DFT results

Au1 La3 N1 (space group Pnma) was studied in r2SCAN+rVV10, where its free-carrier plasma frequency equals 2.53 eV, its rms band velocity at the Fermi level equals 3.34 ×10⁵ m/s, its ρλ equals 27.4 ×10⁻¹⁶ Ω m², its lowest plasma frequency ω$_p$ equals 2.25 eV, its largest principal value of ω$_p$ equals 2.81 eV and its figure of merit ρλ along the optimal transport axis equals 23.7 ×10⁻¹⁶ Ω m².
Within r²SCAN, YPd2Al2 (space group P4/nmm) is found to have a free-carrier plasma frequency of 5.17 eV, an rms band velocity at the Fermi level of 5.45 ×10⁵ m/s, a ρλ of 10.7 ×10⁻¹⁶ Ω m², a lowest plasma frequency ω$_p$ of 4.06 eV, a largest principal value of ω$_p$ of 5.64 eV and a figure of merit ρλ along the optimal transport axis of 8.83 ×10⁻¹⁶ Ω m².
Within r²SCAN, Fe$_2$Pd$_8$Au (space group C2/m) is found to have a free-carrier plasma frequency of 4.48 eV, an rms band velocity at the Fermi level of 4.26 ×10⁵ m/s, a ρλ of 14.6 ×10⁻¹⁶ Ω m², a lowest plasma frequency ω$_p$ of 4.19 eV, a largest principal value of ω$_p$ of 4.92 eV and a figure of merit ρλ along the optimal transport axis of 13.1 ×10⁻¹⁶ Ω m².
Within r²SCAN, Ca$_2$Ag$_2$In (space group P4/mbm) is found to have a free-carrier plasma frequency of 4.56 eV, an rms band velocity at the Fermi level of 6.11 ×10⁵ m/s, a ρλ of 15.9 ×10⁻¹⁶ Ω m², a lowest plasma frequency ω$_p$ of 4.21 eV, a largest principal value of ω$_p$ of 5.20 eV and a figure of merit ρλ along the optimal transport axis of 13.4 ×10⁻¹⁶ Ω m².
Within r²SCAN, SrNiP (space group P2$_1$3) is found to have a free-carrier plasma frequency of 1.36 eV, an rms band velocity at the Fermi level of 2.22 ×10⁵ m/s and a ρλ of 61.9 ×10⁻¹⁶ Ω m².
Within r²SCAN, La4AgC (space group C2/c) is found to have a free-carrier plasma frequency of 2.01 eV, an rms band velocity at the Fermi level of 2.41 ×10⁵ m/s, a ρλ of 31.5 ×10⁻¹⁶ Ω m², a lowest plasma frequency ω$_p$ of 1.81 eV, a largest principal value of ω$_p$ of 2.20 eV and a figure of merit ρλ along the optimal transport axis of 28.2 ×10⁻¹⁶ Ω m².
Nb$_4$RuPt$_3$ (space group Pmmm) was studied in r²SCAN, where its free-carrier plasma frequency equals 6.35 eV, its rms band velocity at the Fermi level equals 5.85 ×10⁵ m/s, its ρλ equals 7.62 ×10⁻¹⁶ Ω m², its lowest plasma frequency ω$_p$ equals 5.70 eV, its largest principal value of ω$_p$ equals 6.72 eV and its figure of merit ρλ along the optimal transport axis equals 6.96 ×10⁻¹⁶ Ω m².
Within r²SCAN, MgV$_4$Rh$_5$ (space group P4/mmm) is found to have a free-carrier plasma frequency of 4.51 eV, an rms band velocity at the Fermi level of 3.75 ×10⁵ m/s, a ρλ of 9.78 ×10⁻¹⁶ Ω m², a lowest plasma frequency ω$_p$ of 3.45 eV, a largest principal value of ω$_p$ of 4.95 eV and a figure of merit ρλ along the optimal transport axis of 8.36 ×10⁻¹⁶ Ω m².
Within r²SCAN, Sc3MgPd4 (space group I4/mmm) is found to have a free-carrier plasma frequency of 5.61 eV, an rms band velocity at the Fermi level of 6.26 ×10⁵ m/s, a ρλ of 10.2 ×10⁻¹⁶ Ω m², a lowest plasma frequency ω$_p$ of 5.58 eV, a largest principal value of ω$_p$ of 5.65 eV and a figure of merit ρλ along the optimal transport axis of 9.98 ×10⁻¹⁶ Ω m².
Within r²SCAN, SrAl$_8$ (space group I4/mmm) is found to have a free-carrier plasma frequency of 6.48 eV, an rms band velocity at the Fermi level of 9.14 ×10⁵ m/s, a ρλ of 11.4 ×10⁻¹⁶ Ω m², a lowest plasma frequency ω$_p$ of 6.28 eV, a largest principal value of ω$_p$ of 6.87 eV and a figure of merit ρλ along the optimal transport axis of 10.5 ×10⁻¹⁶ Ω m².
Within r²SCAN, ZrNiSb (space group P-6m2) is found to have a free-carrier plasma frequency of 3.92 eV, an rms band velocity at the Fermi level of 3.79 ×10⁵ m/s, a ρλ of 12.9 ×10⁻¹⁶ Ω m², a lowest plasma frequency ω$_p$ of 3.71 eV, a largest principal value of ω$_p$ of 4.32 eV and a figure of merit ρλ along the optimal transport axis of 9.90 ×10⁻¹⁶ Ω m².
Within r²SCAN, Mg$_4$AuGe (space group P4/mmm) is found to have a free-carrier plasma frequency of 5.18 eV, an rms band velocity at the Fermi level of 8.41 ×10⁵ m/s, a ρλ of 16.1 ×10⁻¹⁶ Ω m², a lowest plasma frequency ω$_p$ of 5.14 eV, a largest principal value of ω$_p$ of 5.25 eV and a figure of merit ρλ along the optimal transport axis of 16.1 ×10⁻¹⁶ Ω m².
Within r²SCAN, Sr$_3$Au$_5$ (space group Cmcm) is found to have a free-carrier plasma frequency of 3.10 eV, an rms band velocity at the Fermi level of 5.59 ×10⁵ m/s, a ρλ of 30.9 ×10⁻¹⁶ Ω m², a lowest plasma frequency ω$_p$ of 2.51 eV, a largest principal value of ω$_p$ of 3.46 eV and a figure of merit ρλ along the optimal transport axis of 26.1 ×10⁻¹⁶ Ω m².
Sc$_4$AsSe$_3$ (space group Cmmm) was studied in r²SCAN, where its free-carrier plasma frequency equals 4.16 eV, its rms band velocity at the Fermi level equals 5.16 ×10⁵ m/s, its ρλ equals 15.6 ×10⁻¹⁶ Ω m², its lowest plasma frequency ω$_p$ equals 3.89 eV, its largest principal value of ω$_p$ equals 4.39 eV and its figure of merit ρλ along the optimal transport axis equals 14.3 ×10⁻¹⁶ Ω m².
Within r²SCAN, V2Mn3Ge2 (space group R3m) is found to have a free-carrier plasma frequency of 3.04 eV, an rms band velocity at the Fermi level of 2.98 ×10⁵ m/s, a ρλ of 17.0 ×10⁻¹⁶ Ω m² and a transport spin polarization of 16 %.
PbIr$_2$O$_6$ (space group P-31m) was studied in r²SCAN, where its free-carrier plasma frequency equals 2.03 eV, its rms band velocity at the Fermi level equals 2.49 ×10⁵ m/s, its ρλ equals 33.1 ×10⁻¹⁶ Ω m², its lowest plasma frequency ω$_p$ equals 1.85 eV, its largest principal value of ω$_p$ equals 2.11 eV and its figure of merit ρλ along the optimal transport axis equals 29.7 ×10⁻¹⁶ Ω m².
Mg$_2$Rh$_4$SnGe (space group P4/mmm) was studied in r²SCAN, where its free-carrier plasma frequency equals 4.35 eV, its rms band velocity at the Fermi level equals 5.29 ×10⁵ m/s, its ρλ equals 17.5 ×10⁻¹⁶ Ω m², its lowest plasma frequency ω$_p$ equals 4.29 eV, its largest principal value of ω$_p$ equals 4.37 eV and its figure of merit ρλ along the optimal transport axis equals 16.9 ×10⁻¹⁶ Ω m².
Within r²SCAN, La2Ag4InSn3 (space group P-4m2) is found to have a free-carrier plasma frequency of 3.85 eV, an rms band velocity at the Fermi level of 5.95 ×10⁵ m/s, a ρλ of 20.8 ×10⁻¹⁶ Ω m², a lowest plasma frequency ω$_p$ of 2.88 eV, a largest principal value of ω$_p$ of 4.25 eV and a figure of merit ρλ along the optimal transport axis of 17.1 ×10⁻¹⁶ Ω m².
Within r²SCAN, Ta$_3$RuRh$_2$ (space group P4/mmm) is found to have a free-carrier plasma frequency of 5.94 eV, an rms band velocity at the Fermi level of 4.74 ×10⁵ m/s, a ρλ of 7.26 ×10⁻¹⁶ Ω m², a lowest plasma frequency ω$_p$ of 4.85 eV, a largest principal value of ω$_p$ of 6.42 eV and a figure of merit ρλ along the optimal transport axis of 6.28 ×10⁻¹⁶ Ω m².
ScCo$_2$Ga$_3$ (space group Cmcm) was studied in r²SCAN, where its free-carrier plasma frequency equals 3.05 eV, its rms band velocity at the Fermi level equals 3.28 ×10⁵ m/s, its ρλ equals 18.4 ×10⁻¹⁶ Ω m², its lowest plasma frequency ω$_p$ equals 2.89 eV, its largest principal value of ω$_p$ equals 3.29 eV and its figure of merit ρλ along the optimal transport axis equals 15.6 ×10⁻¹⁶ Ω m².
Within r²SCAN, SrCa$_4$Mg$_2$ (space group Cmmm) is found to have a free-carrier plasma frequency of 3.45 eV, an rms band velocity at the Fermi level of 3.86 ×10⁵ m/s, a ρλ of 17.5 ×10⁻¹⁶ Ω m², a lowest plasma frequency ω$_p$ of 2.93 eV, a largest principal value of ω$_p$ of 3.77 eV and a figure of merit ρλ along the optimal transport axis of 15.1 ×10⁻¹⁶ Ω m².
Within r²SCAN, Sc$_4$NbRh$_5$ (space group P4/mmm) is found to have a free-carrier plasma frequency of 4.26 eV, an rms band velocity at the Fermi level of 4.45 ×10⁵ m/s, a ρλ of 13.1 ×10⁻¹⁶ Ω m², a lowest plasma frequency ω$_p$ of 3.82 eV, a largest principal value of ω$_p$ of 5.03 eV and a figure of merit ρλ along the optimal transport axis of 10.3 ×10⁻¹⁶ Ω m².
Within r²SCAN, YCoIrB$_2$ (space group I-4m2) is found to have a free-carrier plasma frequency of 4.64 eV, an rms band velocity at the Fermi level of 6.09 ×10⁵ m/s, a ρλ of 14.5 ×10⁻¹⁶ Ω m², a lowest plasma frequency ω$_p$ of 4.11 eV, a largest principal value of ω$_p$ of 5.55 eV and a figure of merit ρλ along the optimal transport axis of 10.6 ×10⁻¹⁶ Ω m².
MgZrPt$_2$ (space group Fm-3m) was studied in r²SCAN, where its free-carrier plasma frequency equals 6.63 eV, its rms band velocity at the Fermi level equals 7.71 ×10⁵ m/s and its ρλ equals 8.76 ×10⁻¹⁶ Ω m².
Within r²SCAN, Ca$_2$PtAg (space group P2$_1$/m) is found to have a free-carrier plasma frequency of 3.93 eV, an rms band velocity at the Fermi level of 6.24 ×10⁵ m/s, a ρλ of 21.3 ×10⁻¹⁶ Ω m², a lowest plasma frequency ω$_p$ of 3.28 eV, a largest principal value of ω$_p$ of 4.40 eV and a figure of merit ρλ along the optimal transport axis of 17.6 ×10⁻¹⁶ Ω m².
Within r²SCAN, Sr$_8$Ni (space group Fm-3m) is found to have a free-carrier plasma frequency of 2.71 eV, an rms band velocity at the Fermi level of 4.87 ×10⁵ m/s, a ρλ of 34.2 ×10⁻¹⁶ Ω m² and a transport spin polarization of 17 %.
Sr2CaLaS4 (space group P2/m) was studied in r2SCAN+rVV10, where its free-carrier plasma frequency equals 3.28 eV, its rms band velocity at the Fermi level equals 6.52 ×10⁵ m/s, its ρλ equals 29.9 ×10⁻¹⁶ Ω m², its lowest plasma frequency ω$_p$ equals 3.04 eV, its largest principal value of ω$_p$ equals 3.44 eV and its figure of merit ρλ along the optimal transport axis equals 27.7 ×10⁻¹⁶ Ω m².
LaCu6Ga4 (space group P-6m2) was studied in r²SCAN, where its free-carrier plasma frequency equals 5.12 eV, its rms band velocity at the Fermi level equals 6.60 ×10⁵ m/s, its ρλ equals 13.6 ×10⁻¹⁶ Ω m², its lowest plasma frequency ω$_p$ equals 4.72 eV, its largest principal value of ω$_p$ equals 5.84 eV and its figure of merit ρλ along the optimal transport axis equals 9.86 ×10⁻¹⁶ Ω m².
Ti$_2$CrNi (space group P4/mmm) was studied in r²SCAN, where its free-carrier plasma frequency equals 4.43 eV, its rms band velocity at the Fermi level equals 3.46 ×10⁵ m/s, its ρλ equals 9.43 ×10⁻¹⁶ Ω m², its lowest plasma frequency ω$_p$ equals 3.87 eV, its largest principal value of ω$_p$ equals 4.69 eV and its figure of merit ρλ along the optimal transport axis equals 8.54 ×10⁻¹⁶ Ω m².
Within r²SCAN, ScNi$_2$Al$_4$ (space group Pnma) is found to have a free-carrier plasma frequency of 4.26 eV, an rms band velocity at the Fermi level of 5.10 ×10⁵ m/s, a ρλ of 14.2 ×10⁻¹⁶ Ω m², a lowest plasma frequency ω$_p$ of 2.19 eV, a largest principal value of ω$_p$ of 5.98 eV and a figure of merit ρλ along the optimal transport axis of 7.32 ×10⁻¹⁶ Ω m².
Mo2CrPd8 (space group C2/m) was studied in r²SCAN, where its free-carrier plasma frequency equals 2.35 eV, its rms band velocity at the Fermi level equals 2.04 ×10⁵ m/s, its ρλ equals 20.0 ×10⁻¹⁶ Ω m², its lowest plasma frequency ω$_p$ equals 2.24 eV, its largest principal value of ω$_p$ equals 2.43 eV and its figure of merit ρλ along the optimal transport axis equals 19.2 ×10⁻¹⁶ Ω m².
Pt$_2$NiSi (space group Fmmm) was studied in r²SCAN, where its free-carrier plasma frequency equals 2.46 eV, its rms band velocity at the Fermi level equals 3.50 ×10⁵ m/s, its ρλ equals 29.6 ×10⁻¹⁶ Ω m², its lowest plasma frequency ω$_p$ equals 2.19 eV, its largest principal value of ω$_p$ equals 2.67 eV and its figure of merit ρλ along the optimal transport axis equals 25.0 ×10⁻¹⁶ Ω m².